Calculated properties

Ga2Ag2La in I4/mmm, No. 139 by r2SCAN+SOC → average DOS within approximately ±0.2 eV of the Fermi level 0.499 states/eV per atom
Sn2HfGeO8 in Cmm2, No. 35 by r2SCAN meta-GGA → bulk modulus B 222 GPa